GGA-PBEsol run on tetragonal Al5Co4V (101) [P4/mmm], film thickness 5.5 Å finished: surface energy = 2.81 J/m²